Within RPBE//r2SCAN+rVV10, the reaction SiHCl(g) + H* → SiH2Cl* (insertion in a surface bond) at a surface Si atom on H-passivated Si(111) (lateral cell size 1.15 nm²) (remark: not checked against measurements) is found to have an activation barrier (from the adsorbed state) of 0.01 eV, a transition-state energy (relative to the separated reactants) of -0.11 eV and a reverse barrier of 1.70 eV.
Within HSE06-D3(BJ)//r2SCAN+rVV10, the etch step (*N)2(*NH)Zr(NH2) + HCl(g) → (*N)2(*NH)ZrCl + NH3(g) (HCl replacing NH2; Zr in place of the reacting Si atom; the site also has a dative bond to *NH) on β-Si3N4(0001) with 6.0 NH2 and 6.0 NH per nm² (1.50 nm² cell) (remark: r2SCAN+rVV10 missed its lab check on barriers; a barrierless path may exist; a higher saddle may lie on the way; the saddle covers only a later part of the step; the saddle may be that of another motion) is found to have an activation barrier (from the start of the path) of 0.35 eV, a transition-state energy (relative to the separated reactants) of -1.68 eV and an overall barrier (largest rise from any state to a later one, desorption included) of 0.50 eV.
Within rev-vdW-DF2//r2SCAN+rVV10, the reaction O-SiMe2(NMe2)* + N2O → O-SiMe(NMe2)(OMe)* + N2 (oxidant's insertion; following O-H* + SiMe2(NMe2)2 → O-SiMe2(NMe2)* + HNMe2; the grafted Si is bonded to one O of the surface) on α-cristobalite SiO2(101) with single silanols (one OH per surface Si) at 4.9 per nm² (lateral cell area of 1.63 nm²) (remark: not checked against measurements) is found to have an activation barrier (from the adsorbed state) of 2.50 eV, a transition-state energy (relative to the separated reactants) of 2.27 eV, a reverse barrier (from the adsorbed products) of 5.14 eV and an overall barrier (largest rise from any state to a later one, desorption included) of 2.50 eV.
The etch step NF3(g) → F (on 2 Hf) + NF2 (on 1 Hf) (NF3 breaking its N-F bond) on bare m-HfO2(001) surface (A = 1.06 nm² per surface cell) was studied in RPBE//r2SCAN+rVV10 (remark: not checked against measurements; the surface is metastable, as it has a lower form), where its activation barrier (from the adsorbed state) equals 0.16 eV, its transition-state energy (relative to the separated reactants) equals 0.40 eV, its reverse barrier equals 0.53 eV and its overall barrier (largest rise from any state to a later one) equals 0.40 eV.
Within rev-vdW-DF2//r2SCAN+rVV10, the reaction AsH3(g) + H* → AsH2* + H2(g) (exchange with a surface group; the two bonds swap partners) at a surface Ge atom next to Ge on (2×1) phase of H-covered Si(001) (lateral cell area of 2.36 nm²) (remark: not checked against measurements) is found to have an activation barrier (from the adsorbed state) of 1.66 eV, a transition-state energy (relative to the separated reactants) of 1.48 eV, a reverse barrier (from the adsorbed products) of 2.03 eV and an overall barrier (largest rise from any state to a later one, desorption included) of 1.66 eV.
Within rev-vdW-DF2//r2SCAN+rVV10, the reaction Ru(EtCp)2 → Ru(EtCp)* + EtCp* (Ru(EtCp)2 = bis(ethylcyclopentadienyl)ruthenium) on Ru(0001) precovered with one monolayer of H in threefold fcc hollows (slab cell with a surface area of 1.01 nm²) (remark: r2SCAN+rVV10 missed its lab check on barriers; crowded by its periodic images; the saddle may be that of another motion) is found to have an activation barrier (from the adsorbed state) of 2.07 eV and a transition-state energy (relative to the separated reactants) of 1.23 eV.
Within rev-vdW-DF2//r2SCAN+rVV10, the etch step (*Br)2(*O)3AlBr → the surface without it + AlBr3(g) (AlBr3 leaving; once the site has reacted with 3 HBr) on clean α-Al2O3(0001) surface (1.37 nm² slab model) (remark: not checked against measurements; the products lie above the transition state; the saddle covers only part of the step) is found to have an activation barrier of 2.26 eV.